We ran DFT-LDA on tetragonal AgInTi2 (space group P4mm) (+2% uniaxial strain along [100]) and found that its theoretical VBM–CBM gap is 0.00 eV. When SrCaRu2O6 (space group I-42m) (-1.2% biaxial strain in the (001) plane) is calculated with DFT (PBE), the theoretical VBM–CBM gap is 0.00 eV. We ran RPBE on HfTi3Si4 (space group P21/m) (P21/m order with 30% unlike pairs) and found that its theoretical VBM–CBM gap is 0.00 eV. When rhombohedral CHfNTi (space group R3m) (+3.6% uniaxial strain along [0001], other dimensions held) is calculated with DFT (PBE), the theoretical VBM–CBM gap is 0.00 eV. We ran HSE06 hybrid DFT on trigonal Rb2PtF6 (rubidium hexafluoroplatinate(IV)) (space group P-3m1) and found that its theoretical VBM–CBM gap is 4.77 eV. We ran DFT (PBE) on rhombohedral B13C2 (space group R-3m) (+1.5% biaxial strain in the (10-10) plane) and found that its theoretical VBM–CBM gap is 0.00 eV. When trigonal Mg2SSe3Zn2 (space group P3m1) is calculated with DFT (PBEsol), the theoretical VBM–CBM gap is 1.78 eV. When monoclinic AlGaIn2N6Sc2 (space group Cm) is calculated with DFT (PBE), the theoretical VBM–CBM gap is 1.66 eV. We ran r2SCAN meta-GGA on stannite-type AZTS (+1.8% shear strain between [110] and [001]) and found that its theoretical VBM–CBM gap is 0.53 eV. We ran HSE06@PBE on hexagonal SiO2 (silicon(IV) oxide) (space group P6_222) (+2% biaxial strain in the (10-10) plane, other dimensions held) and found that its theoretical VBM–CBM gap is 7.32 eV. Measurements on unstrained SiO2 (amorphous, fused silica) find a band gap of 9.0 eV (298 K). When monoclinic As4Mo4PW (space group Cm) (+1.6% biaxial strain in the (001) plane) is calculated with SCAN, the theoretical VBM–CBM gap is 0.00 eV. When monoclinic S5Se3Sn2Zr2 (space group Pm) is calculated with HSEsol, the theoretical VBM–CBM gap is 0.36 eV.